DFT results

Ta$_{3}$Nb$_{4}$Mo intermetallic (P4/mmm)
functional: r2SCAN meta-GGA
permittivity at 633 nm (ε1): -1.0
permittivity at 633 nm (ε2): 19

Ta2NiTeSe4 (Cmcm)
functional: r2SCAN+rVV10
permittivity at 633 nm (ε1): 4.3
permittivity at 633 nm (ε2): 8.6

calcium rhodium iridium phosphide Ca$_{2}$RhIr$_{3}$P$_{4}$ (P$\bar{4}$m2)
functional: r2SCAN meta-GGA
permittivity at 633 nm (ε1): -4.7
permittivity at 633 nm (ε2): 15

Pt$_{6}$Ga$_{8}$Al intermetallic (R$\bar{3}$)
functional: r2SCAN meta-GGA
permittivity at 633 nm (ε1): 7.2
permittivity at 633 nm (ε2): 16

Nd$_{2}$Ni$_{2}$Al intermetallic (Immm)
functional: r2SCAN meta-GGA
permittivity at 633 nm (ε1): -2.3
permittivity at 633 nm (ε2): 23

CaMgPd intermetallic (Pnma)
functional: r2SCAN meta-GGA
permittivity at 633 nm (ε1): -14
permittivity at 633 nm (ε2): 11

Ag$_{2}$PTeSe$_{4}$ (P1)
functional: r2SCAN+rVV10
permittivity at 633 nm (ε1): 9.5
permittivity at 633 nm (ε2): 9.5

cesium potassium bismuth oxide CsKBiO$_{3}$ (C2/c)
functional: r2SCAN meta-GGA
permittivity at 633 nm (ε1): 3.6
permittivity at 633 nm (ε2): 0.02

Hf$_{2}$RhPd$_{5}$ intermetallic (Pbam)
functional: r2SCAN meta-GGA
permittivity at 633 nm (ε1): 29
permittivity at 633 nm (ε2): 26

YAgAl$_{3}$ intermetallic (I$\bar{4}$m2)
functional: r2SCAN meta-GGA
permittivity at 633 nm (ε1): 3.6
permittivity at 633 nm (ε2): 23

Ni$_{4}$Pt$_{3}$ intermetallic (I4/mmm)
functional: r2SCAN meta-GGA
permittivity at 633 nm (ε1): -16
permittivity at 633 nm (ε2): 19

Sr$_{4}$Pt$_{3}$Cu intermetallic (Pmm2)
functional: r2SCAN meta-GGA
permittivity at 633 nm (ε1): 2.2
permittivity at 633 nm (ε2): 12

TcBe$_{22}$ intermetallic (Fd$\bar{3}$m)
functional: r2SCAN meta-GGA
permittivity at 633 nm (ε1): 3.0
permittivity at 633 nm (ε2): 22

MnTaS4 (C2/m)
functional: r2SCAN+rVV10
permittivity at 633 nm (ε1): 8.3
permittivity at 633 nm (ε2): 9.6

Pd$_{3}$Au$_{12}$In intermetallic (P4/mmm)
functional: r2SCAN meta-GGA
permittivity at 633 nm (ε1): -10
permittivity at 633 nm (ε2): 11

Rh$_{2}$AgZn$_{3}$ intermetallic (Cmmm)
functional: r2SCAN meta-GGA
permittivity at 633 nm (ε1): -3.2
permittivity at 633 nm (ε2): 19

thorium cobalt boride Th$_{2}$CoB$_{10}$ (Pbam)
functional: r2SCAN meta-GGA
permittivity at 633 nm (ε1): 3.5
permittivity at 633 nm (ε2): 10

Fe$_{3}$Ir intermetallic (Fm$\bar{3}$m)
functional: r2SCAN meta-GGA
permittivity at 633 nm (ε1): -3.4
permittivity at 633 nm (ε2): 24

AuZn$_{13}$ intermetallic (C2/m)
functional: r2SCAN meta-GGA
permittivity at 633 nm (ε1): -26
permittivity at 633 nm (ε2): 41

Mo3Ir (Pm-3n)
functional: r2SCAN meta-GGA
permittivity at 633 nm (ε1): -13
permittivity at 633 nm (ε2): 38

Hf3ZrN (Immm)
functional: r2SCAN meta-GGA
permittivity at 633 nm (ε1): -2.9
permittivity at 633 nm (ε2): 19

VIr2Pt (Ama2)
functional: r2SCAN meta-GGA
permittivity at 633 nm (ε1): 15
permittivity at 633 nm (ε2): 52

strontium zirconium arsenide SrZrAs$_{2}$ (R3m)
functional: r2SCAN+rVV10
permittivity at 633 nm (ε1): 1.4
permittivity at 633 nm (ε2): 8.1

CaPtGaSn intermetallic (C2/m)
functional: r2SCAN meta-GGA
permittivity at 633 nm (ε1): 0.04
permittivity at 633 nm (ε2): 17